Computed values

At the r²SCAN level, the (112) surface of RhCu3 (I4/mmm) shows a work function of 4.88 eV.
According to r²SCAN, the (0 0 1) surface of orthorhombic Ni2Y3Zn9 (No. 71) (non-spin-polarized) has a work function of 3.23 eV.
According to r²SCAN, the (2 0 1) surface of cubic AlSbTi6 (No. 200) has a work function of 3.95 eV.
At the r2SCAN+rVV10 level, the (3 1 0) surface of cubic CInY3 (No. 221) shows a work function of 2.99 eV.
At the r²SCAN level, the (101) surface of Na3Sn (I4/mmm) shows a work function of 2.40 eV.
According to r²SCAN, the (001) surface of Hf4ZrC4 (I4/m) has a work function of 3.52 eV.
At the r²SCAN level, the (0 0 1) surface of orthorhombic HfMoSi (No. 62) shows a work function of 4.30 eV.
According to r²SCAN, the (3 1 0) surface of tetragonal N4TaTi4 (No. 87) has a work function of 3.00 eV.
According to r²SCAN, the (1 1 0) surface of AuCu3-type Sn3Y (No. 221) has a work function of 3.69 eV.
At the r2SCAN+rVV10 level, the (111) surface of Nb5Si2As (I4/mcm) shows a work function of 4.11 eV.
At the r²SCAN level, the (1 1 1) surface of cubic Nb3Tc (No. 225) shows a work function of 3.65 eV.
According to r²SCAN, the (101) surface of TiIrGe (Pnma) has a work function of 4.25 eV.
According to r²SCAN, the (1 1 -2) surface of monoclinic AlCo4Fe (No. 12) has a work function of 4.78 eV.
At the r2SCAN+rVV10 level, the (11-23) surface of rhombohedral MnTe3V (No. 148) shows a work function of 5.11 eV.
According to r²SCAN, the (1 0 0) surface of tetragonal La2SnTe (No. 141) has a work function of 3.53 eV.
At the r²SCAN level, the (1 1 0) surface of CuAl2-type AgIn2 shows a work function of 4.05 eV.
At the r²SCAN level, the (111) surface of Sc2PdGe (Fm-3m) shows a work function of 3.38 eV.
At the r²SCAN level, the (1 0 2) surface of tetragonal OScSn (No. 129) shows a work function of 4.04 eV.
At the r²SCAN level, the (10-11) surface of rhombohedral Ba3MoN3 (No. 148) shows a work function of 2.29 eV.
At the RPBE level, the (10-11) surface of hexagonal Mn6Sn6Zr (No. 191) shows a work function of 4.24 eV.
At the r²SCAN level, the (1 1 2) surface of tetragonal Al2SiZr (No. 119) shows a work function of 4.12 eV.
According to r²SCAN, the (1 1 0) surface of tetragonal La16RhSi11 (No. 81) has a work function of 3.08 eV.
At the r²SCAN level, the (0001) surface of rhombohedral Au5Cu9 (No. 166) shows a work function of 4.48 eV.
At the r²SCAN level, the (0 0 1) surface of orthorhombic NaO7V3 (No. 59) shows a work function of 4.14 eV.